Crystal, Symmetry, System, Method, Average volume per atom [Å³/atom]
Ti5Mo3, "Cmmm, No. 65", -, hybrid DFT (HSE06), 16
ordered PtSi0.5Ge1.5, "Pm, No. 6", -, vdW-DF3-opt2, 17
NiCu3Ag2, "P-3m1, No. 164", "ε_[0001] = -1%, uniaxial", DFT (r2SCAN), 13
MgTiRhTl, F-43m, -, DFT (PBEsol), 17
Sc2PdAg, "Fm-3m, No. 225", -, DFT (r2SCAN), 19
CdMg4STe4, Imm2, -, r²SCAN+rVV10, 31
RhCu, P4/nmm, -, DFT (PBEsol), 13
Mg6CuGa, "I4/mmm, No. 139", -, DFT (PBEsol), 20
ordered Ba0.5Sr0.5PbO3, "I-42m, No. 121", -, DFT-LDA, 15
Hg3Mg2Zn2Se7, "P1, No. 1", -, PET-OMat-S (machine-learned potential), 27
Ca2La2Zn, "Cmcm, No. 63", -, optB88-vdW, 34
ordered In0.75Ga0.25As, "P-4m2, No. 115", (110)-plane biaxial strain: +0.75%, PET-OMAD-S (machine-learned potential), 27
ordered Ga0.75Al0.25Sb0.75As0.25, "Cm, No. 8", -, DFT-LDA, 27
Pt2Cu3Al3, "P-62m, No. 189", -, EAM (force field), 14
InBNP, P3m1, at 5 GPa, LAK, 14
Ag2CdGeS2Te2, "Fmm2, No. 42", -, PET-OMat-S (machine-learned potential), 28
ordered Ga0.25Al0.75N, "P3m1, No. 156", P = 5 GPa, PET-OMat-S (machine-learned potential), 11
Hf2PtSe3STe2, "Cm, No. 8", (001)-plane biaxial strain: +2%, SevenNet-l3i5+D3(BJ) (machine-learned potential), 25
H4GeNCl3, "R3, No. 146", -, HSE06+D3, 18
ordered SnS0.8Se0.2, "R-3m, No. 166", -, vdW-DF-cx, 24
Sn3Si4C3, "R3m, No. 160", (0001)-plane biaxial strain: +3%, hybrid DFT (HSE06), 19
AgCuIn2Se4, "I-42m, No. 121", -, DFT (r2SCAN), 26
Hf2TiN, "Cmmm, No. 65", -, HISS, 16
Sr2CdO3, "Imm2, No. 44", (001)-plane biaxial strain: +0.8%, hybrid DFT (HSE06), 16